r²SCAN predicts that AcAg2BS4 (I222, orthorhombic) (-2.4% uniaxial strain along [100]) has a lattice constant a of 6.426 Å, a lattice constant b of 6.639 Å, a lattice constant c of 7.514 Å, a density of 6.028 g/cm³, a mean distance to the nearest neighbour of 2.233 Å and a shortest distance from Ag to its first shell of neighbours of 2.536 Å. rVV10 predicts that WTiSe3Te (P3m1, trigonal) (-4.5% biaxial strain in the (0001) plane) has a lattice constant a of 3.307 Å, a lattice constant c of 27.61 Å, a density of 7.575 g/cm³, a mean distance to the nearest neighbour of 2.623 Å, a shortest distance from Te to its first shell of neighbours of 2.811 Å and a longest distance from Te to its first shell of neighbours of 2.822 Å. HSE gives GaB2NAs2 (P3m1) (at 1.5 GPa) a lattice constant a of 3.308 Å, a lattice constant c of 8.163 Å, a density of 5.479 g/cm³, a mean distance to the nearest neighbour of 1.875 Å, a shortest distance from N to its first shell of neighbours of 1.559 Å and a longest distance from N to its first shell of neighbours of 1.559 Å. r²SCAN gives CaMg2CdO4 (Cmmm) (-1.5% biaxial strain in the (001) plane) a lattice constant a of 6.289 Å, a lattice constant b of 8.939 Å, a lattice constant c of 3.254 Å, a density of 4.813 g/cm³, a mean distance to the nearest neighbour of 2.233 Å and a shortest distance from Mg to its first shell of neighbours of 2.235 Å. r²SCAN predicts that LiVN2 (I-42d, tetragonal) has a lattice constant a of 4.635 Å, a lattice constant c of 8.371 Å, a density of 3.173 g/cm³ and a mean distance to the nearest neighbour of 1.877 Å. r²SCAN gives Li2Hg2PSb (R3m, rhombohedral) (-1% uniaxial strain along [1-100]) a lattice constant a of 4.506 Å, a lattice constant c of 22.26 Å, a density of 7.174 g/cm³, a mean distance to the nearest neighbour of 2.673 Å, a shortest distance from Hg to its first shell of neighbours of 2.616 Å and a longest distance from Hg to its first shell of neighbours of 3.148 Å. r²SCAN gives Pd6Te3Se (R3) a lattice constant a of 6.722 Å, a lattice constant c of 15.99 Å, a density of 8.761 g/cm³ and a mean distance to the nearest neighbour of 2.611 Å. r²SCAN gives Cs2KNaOI2 (Immm, orthorhombic) (-1.2% biaxial strain in the (001) plane) a lattice constant a of 4.786 Å, a lattice constant b of 5.726 Å, a lattice constant c of 19.07 Å, a density of 3.798 g/cm³, a mean distance to the nearest neighbour of 2.908 Å and a shortest distance from O to its first shell of neighbours of 2.393 Å.